Computed values

* GdAg7Mn7InF48 in P1, triclinic: r2SCAN+U ΔH_f -2.3 eV atom⁻¹
* Al3SbTe3 in C2221, orthorhombic: r2SCAN+rVV10 ΔH_f -0.4 eV atom⁻¹
* Pb2Sb3O9Br in P-3: r2SCAN+rVV10 ΔH_f -1.5 eV atom⁻¹
* AgAl7F24 in P-1, triclinic: r2SCAN0 ΔH_f -3.6 eV atom⁻¹
* Mn2AlC in P63/mmc: r2SCAN ΔH_f -0.2 eV atom⁻¹
* KAc2O2N in P-3m1, trigonal: PBE0 ΔH_f -2.1 eV atom⁻¹
* LaTiN2 in P4/nmm, tetragonal: PBEsol ΔH_f -1.6 eV atom⁻¹
* LaAlN2 in Pmmn, orthorhombic: r2SCAN+rVV10 ΔH_f -1.6 eV atom⁻¹
* CsSc3S5 in C2/m: r2SCAN+rVV10 ΔH_f -2.2 eV atom⁻¹
* WCoSi in Pnma, orthorhombic: r2SCAN ΔH_f -0.3 eV atom⁻¹
* Ca4Be3(SeO4)F12 in P1, triclinic: r2SCAN+rVV10 ΔH_f -3.4 eV atom⁻¹
* NdPaO4 in Fd-3m, cubic: r2SCAN ΔH_f -3.9 eV atom⁻¹
* Sc5Os4In in P4/m, tetragonal: r2SCAN ΔH_f -0.5 eV atom⁻¹
* Ba3Ag4 in C2/m: r2SCAN+rVV10 ΔH_f -0.2 eV atom⁻¹
* NaTi2Ta4Bi2 in I4/mmm, tetragonal: r2SCAN ΔH_f -0.2 eV atom⁻¹
* Ti2TaSi2 in P4/mbm, tetragonal: r2SCAN ΔH_f -0.8 eV atom⁻¹
* Na4O(OH)2 in I4/mmm: r2SCAN+rVV10 ΔH_f -1.4 eV atom⁻¹
* B4AsP3 in P3m1, trigonal: r2SCAN+rVV10 ΔH_f -0.4 eV atom⁻¹
* BeV2O6 in C2/c, monoclinic: r2SCAN+U ΔH_f -2.5 eV atom⁻¹
* Ti2TcFe in Fm-3m: r2SCAN ΔH_f -0.4 eV atom⁻¹
* Mo4TlB4 in Immm, orthorhombic: r2SCAN ΔH_f -0.4 eV atom⁻¹
* LiBaAgTe2 in I-4m2, tetragonal: r2SCANh ΔH_f -1.3 eV atom⁻¹
* HfTa16B4C15 in P-3m1: r2SCAN ΔH_f -0.7 eV atom⁻¹
* YTiNi2 in Amm2, no spin: r2SCAN ΔH_f -0.2 eV atom⁻¹
* SrCa7PbCu7F32 in P2: r2SCAN+U ΔH_f -3.1 eV atom⁻¹
* Mg24Pt16Zn9 in R3m, rhombohedral: r2SCAN ΔH_f -0.7 eV atom⁻¹
* CuNb8Si2S16F6 in R3m, rhombohedral: vdW-DF3-opt2 ΔH_f -1.6 eV atom⁻¹
* Li4CaZn in P-6m2: r2SCAN ΔH_f -0.1 eV atom⁻¹
* EuGe16Te31 in P1, triclinic: r2SCAN+rVV10 ΔH_f -0.1 eV atom⁻¹
* Ba2Cu2ZnO2Te2 in Cmce: HSEsol ΔH_f -1.5 eV atom⁻¹
* Ta3Ge2C2 in P63/mmc: r2SCAN ΔH_f -0.4 eV atom⁻¹
* molybdenum(VI) oxide in P213, cubic: r2SCAN ΔH_f -2.0 eV atom⁻¹ [experimental value: MoO3 (Pnma): formation enthalpy -744.6 kJ/mol (298 K)]